First-principles data

Formula & Space group & System & Functional & Remark & Result & experiment \\
\hline
PtKRbI$_{6}$ & F-43m & under uniaxial strain of +0.75% in the [111] direction & HSE06@PBE & - & computed smallest direct gap 0.987 eV & - \\
Pt$_{2}$OTe & - & free-standing 2D crystal & PBE+SOC & doubtful & work function 4.43 eV & - \\
RuVO$_{4}$ & Cmmm & (001) biaxial strain, ε$_{∥}$ = +2%, ε$_{⊥}$ = 0 & PBEsol+U & - & density of states within about 0.2 eV of the Fermi level 0.597 states/eV per atom & - \\
Al$_{2}$BeP$_{2}$S & P-6m2 & - & PBE & - & hole mass (harmonic mean over directions) 0.413 m_e & - \\
TiLa$_{2}$MgO$_{6}$ & R-3 & - & PBEsol & - & lowest optical phonon at the zone centre (negative if imaginary) -50.09 cm⁻¹; mean electronic relative permittivity 5.270; long-wavelength refractive index (mean over directions) 2.296; birefringence (extraordinary less ordinary index) -0.072 & - \\
hcp cadmium metal & - & - & PBE & doubtful & mean Fermi velocity 13.18 10⁵ m/s & - \\
Cd2HgTe3 & I-4m2 & - & PBEsol & - & volume 34.4 Å³ per atom & - \\
BeLa2Sb2Te & P-6m2 & at 3 GPa & r2SCAN & - & lattice constant a 4.625 Å; lattice constant c 11.74 Å; density 5.025 g/cm³; mean distance to the nearest neighbour 2.707 Å; shortest distance from Te to its first shell of neighbours 3.394 Å; longest distance from Te to its first shell of neighbours 3.394 Å & - \\
Pb$_{3}$C$_{2}$Ge & C222$_{1}$ & - & MACE-MPA-0 (machine-learned potential) & - & bulk modulus 58 GPa & - \\
LiAsF4 & C2/m & - & r2SCAN+D3(BJ) & - & formation energy -2.28 eV per atom & - \\
BiSi$_{2}$NbO$_{8}$ & I-4m2 & under uniaxial strain of +2.25% in the [001] direction & PBE & - & electron effective mass 1.46 electron masses & - \\
VSSe & P-6m2 & on the lattice of MoSSe & r2SCAN & - & density of states within about 0.2 eV of the Fermi level 0.206 states/eV per atom; spin polarisation near the Fermi level -10.86 %; largest spin moment on one atom 1.007 μB & - \\
Zr$_{2}$Ag & I4/mmm & - & rev-vdW-DF2 & - & density of states within about 0.2 eV of the Fermi level 0.640 states/eV per atom & - \\
NiCrSe$_{2}$ & P-3m1 & under uniaxial strain of -0.8% in the [1-100] direction & WC & - & density of states within about 0.2 eV of the Fermi level 0.584 states/eV per atom; spin polarisation near the Fermi level 51.86 %; largest spin moment on one atom 2.807 μB & - \\
Cs2AgBiCl6 double perovskite & Fm-3m & -3.6% biaxial strain in the (111) plane, other dimensions held & LDA & - & electron effective mass 0.36 electron masses & - \\
NbTa$_{2}$N$_{3}$ & Pmm2 & under uniaxial strain of +1% in the [010] direction & PBEsol & - & lattice constant a 2.888 Å; lattice constant b 9.072 Å; lattice constant c 5.167 Å; density 12.19 g/cm³; mean distance to the nearest neighbour 2.074 Å; shortest distance from Ta to its first shell of neighbours 2.025 Å & - \\
TaVN2 & Pmm2 & - & PET-MAD-S 1.6 (machine-learned potential) & - & lowest optical phonon at the zone centre (negative if imaginary) 236.1 cm⁻¹ & - \\
antiperovskite Mn3ZnC & Pm-3m & no spin & PW91 & - & density of states within about 0.4 eV of the Fermi level 1.633 states/eV per atom & - \\
CdPbSeTe & R3m & under uniaxial strain of +0.8% in the [0001] direction & LDA & - & lowest optical phonon at the zone centre (negative if imaginary) 58.18 cm⁻¹ & - \\
Ir$_{6}$MoTi$_{5}$ & Pm & +0.75% equibiaxial strain in (010) & PBEsol & - & longest distance from Mo to its first shell of neighbours 3.051 Å; strain normal to the (010) plane -0.656 % & - \\
Zr$_{2}$TiHfSe$_{8}$ & I-42m & - & PBE & doubtful: the gap is so narrow that the bands may be inverted & electron effective mass 1.54 electron masses & - \\
anatase TiO2 & I41/amd & - & LDA & - & computed band gap 1.96 eV & band gap 3.2 eV (anatase, bulk) \\
ZrSSe & Cm & - & HSE06 & - & computed smallest direct gap 1.414 eV & - \\
VZrN$_{2}$ & P-6m2 & 7.5 GPa & PBEsol & - & volume 9.8 Å³ per atom & - \\